First-principles data

DFT-HSE06 run on monoclinic Bi2CrO6Sc [#14] finished: theoretical bandgap energy = 3.4 eV
DFT-HSE06 run on monoclinic Mn2Na3S6U [#12] finished: theoretical bandgap energy = 2.2 eV